Calculated properties

According to PBEsol, layered hexagonal phase of ZnO containing sodium at 25% and aluminum at 25% of the cation sites, constrained to stay flat (0 GPa, Zn24Na12Al12O48 quasirandom supercell, single configuration) (remark: not checked against measurements) has a lattice constant a of 3.497 Å and a lattice constant c of 4.300 Å. According to r²SCAN+rVV10, P21/c ZrO2 with 18.8% of the cations replaced by Tb, charge-balanced by O vacancies at 4.69% site concentration (0 GPa, Zr26Tb6O61 quasirandom supercell, single configuration) (remark: not checked against measurements) has a shortest edge of the pseudocubic cell of 5.211 Å, a middle edge of the pseudocubic cell of 5.243 Å and a longest edge of the pseudocubic cell of 5.347 Å. According to PBEsol, Pd at the (530)[001] Σ17 symmetric tilt GB in bcc Mo (A = 0.87 nm² per solute) (remark: only its sign in r2SCAN was checked against measurements) has a Rice-Wang change in the work of separation per solute atom (negative if embrittling) (solute at its most stable site on either fracture surface) of -0.77 eV. According to HSE06, the (Fe_{Ga}–Be_{i}) defect complex in α-gallium nitride (charge +2, spin 5/2, about Cs symmetry, nucleus: Ga with 4 N at 1.94 to 1.96 Å, 3.22 Å from the atom with the most spin, mean of 2 alike) (remark: the isotropic part lacks core polarization) has a principal ⁶⁹Ga hyperfine value (smallest in size) of 3.63 MHz, a principal ⁶⁹Ga hyperfine value (middle in size) of 4.33 MHz and a principal ⁶⁹Ga hyperfine value (largest in size) of 7.10 MHz. According to r²SCAN with semicore states, an In atom (bonded to 6 O at 2.14 to 2.32 Å) in amorphous In-Ga mixed oxide with a molar In-to-Ga ratio of 2:1 (quenched sample no. 5, free of defects) (remark: such values missed their lab check, which had only other elements; a learned potential made the glass; the sign means little, as η is near 1) has a quadrupole coupling C_Q of ¹¹⁵In of -99 MHz. At the optB86b-vdW on r²SCAN geometries level, Zr migration by the vacancy mechanism in PtAl2 in Fm-3m (on Al's site, paired with a vacancy of Al, rich limits set by the pure elements or spontaneous vacancies, ignoring other compounds) (remark: the same calculation in r2SCAN missed its lab check; diffusion in real samples may be far faster) shows an activation energy of diffusion with equilibrium vacancies (Pt-rich) of 1.77 eV and an activation energy of diffusion with equilibrium vacancies (Al-rich) of 3.10 eV. According to HSE06 on r²SCAN+rVV10 geometries, layered hexagonal phase of AlN containing gallium at 16.7% and lutetium at 16.7% of the cation sites, constrained to stay flat (0 GPa, Al32Ga8Lu8N48 quasirandom supercell, single configuration) (remark: this method missed its lab check) has a calculated band gap (counting any defect levels) of 3.40 eV. According to DD-PBE0 on HSE06 geometries, the point defect Re_{Ga} in IGZO in #10 (Ga and Zn ordered in rows, charge +1, spin 3/2, about C1 symmetry, nucleus: In with 6 O at 2.13 to 2.25 Å, 3.7 Å from the atom with the most spin) (remark: the sign means little, as η is near 1) has a quadrupole coupling eQVzz/h of ¹¹⁵In of -167 MHz. According to r²SCAN+rVV10, one HCl molecule in normal-density amorphous SiO2 generated by bond switching (at one cell's bottleneck, in a ring of 7 Si and 7 O atoms, centred 2.13 Å from the nearest atom of the undisturbed glass, closest contact H to O 1.65 Å) (remark: not checked against measurements; the glass is a bond-switching model) has a barrier to permeation (highest point of the easiest path through the glass, relative to the free gas) of 1.39 eV, a barrier to diffusion (highest point of the easiest path through the glass, relative to the lowest site) of 1.84 eV and a zero-point correction to the barrier to permeation of 0.08 eV. According to r2SCAN, the F-43m AlAs host with carbon incorporated at 3.12% of the arsenic lattice positions (6.8×10²⁰ cm⁻³) (periodically doped with neutral impurities, r2SCAN cell parameters from before doping, excluding SOC) (remark: the same calculation in HSE06 missed its lab check) has a calculated change in the band gap on doping (between the host-like band edges) of -0.031 eV. At the r2SCAN level, a Zn atom (bonded to 5 O; 3.70 Å from the defect) at interstitial H (charge +1; as a hydroxyl; nearest metals In at 2.5 Å, Ga at 2.5 Å, Zn at 2.9 Å, In at 2.9 Å and In at 3.1 Å) in non-crystalline In–Ga–Zn oxide with [In]:[Ga]:[Zn] = 5:1:3 (remark: such values missed their lab check; a learned potential made the glass; includes a lasting rearrangement of the glass) shows a quadrupole coupling C_Q of ⁶⁷Zn of 10.7 MHz and a field-gradient asymmetry η of 0.52. At the ωB97M-V//ωB97X-D3(BJ) level, gaseous Fe(CO)4(PMe3) (name: tetracarbonyl(trimethylphosphine)iron) (remark: not checked against measurements) shows an anion vertical detachment energy (the anion is in loosely held pieces) of 2.82 eV. At the transition-state theory on PBEsol with r²SCAN+rVV10's prefactor level, a single Al adatom at an A step (with a square microfacet) of Mg(0001) (remark: the same calculation in r2SCAN+rVV10 missed its lab check on barriers; the adatom is metastable, as it's lower once it enters or rearranges the surface; only a scale, as the barrier is under 3 kT) shows a rate per path of hopping on the terrace (25 °C) of 2.7e+11 s⁻¹, a rate per path of hopping on the terrace (100 °C) of 4.2e+11 s⁻¹, a rate per path of hopping on the terrace (250 °C) of 7e+11 s⁻¹ and a rate per path of hopping on the terrace (400 °C) of 9.3e+11 s⁻¹. At the r²SCAN-D4/SMD//B3LYP-D4 level, the Sc–O cleavage reaction Sc(OH)2(H2O)–OSi(OH)3 + HF + H3O⁺ in water (scandium silicate cluster model) (3 more waters included explicitly, 1 mol dm⁻³ etchant with its components already associated, metal first takes up the new ligand) (remark: this method missed its lab check; the change with temperature is unreliable; the metal has fewer neighbors than in many solids, so may react far more easily than its film; the metal may hold too few waters; ωB97M-V's barriers on metals are below measured ones; forms with a further bridge, which can be much lower, were left out) shows a log10 of the Eyring rate per bond in s⁻¹ (80 °C, 1 mol/L of preassociated etchant) of 5.6. At the PBEsol on HSE06 geometries level, the point defect Mo_{Sn} in rutile tin dioxide (charge 0, spin 1, about C2h symmetry, nucleus: Sn with 6 O at 2.06 to 2.07 Å, 3.72 Å from the atom with the most spin, mean of 2 alike) (remark: not a gapped ground state in this method) shows a net spin on the atom (in its Voronoi cell) of 0.008 electrons. At the binary-encounter-Bethe (BEB) theory on G0W0 levels//ωB97X-D3(BJ) level, gaseous Pd(OAc) (name: (acetato)palladium) (remark: not checked against measurements) shows a total electron-impact ionization cross section at 10 eV of 0.106 Å², a total electron-impact ionization cross section at 12 eV of 0.893 Å², a total electron-impact ionization cross section at 15 eV of 2.56 Å², a total electron-impact ionization cross section at 20 eV of 5.68 Å², a total electron-impact ionization cross section at 30 eV of 10.0 Å² and a total electron-impact ionization cross section at 50 eV of 13.8 Å².